DFT results

crystal	symmetry	system	functional	remark	result
BiCl₆In₂Rb	R3, no. 146	-	WC	doubtful: it includes the strain energy of another functional's geometry	formation energy -1.12 eV/atom
In₄SSeSn₂	I-4, no. 82	-	PET-OMAD-S (machine-learned potential)	-	formation energy -0.19 eV/atom
PdAu3	I4/mmm	-	PET-OMat-S (machine-learned potential)	-	volume 17.2 Å³/atom
HfNiCuSi2	I-4m2	-	AM05	-	formation energy -0.69 eV/atom
La₄NiPt₃Si₄	C2, no. 5	at p = 1 GPa	hybrid DFT (HSE06)	-	density of states within about 0.4 eV of the Fermi level 0.507 states/eV per atom
Ni₂Ti₃Zn₃	P-62m, no. 189	-	DFT (r2SCAN)	-	volume 14.3 Å³/atom
FrAgCu2Se2	C2/m	-	DFT (r2SCAN)	-	volume 32.2 Å³/atom
Ag₂Al₂La	I4/mmm, no. 139	(110)-plane biaxial strain: +1.5%, cell clamped out of plane	SCAN+rVV10	-	density of states within about 0.2 eV of the Fermi level 0.591 states/eV per atom; energy relative to the unstrained cell 5.339 meV/atom; mean in-plane stress, positive in tension 2.625 GPa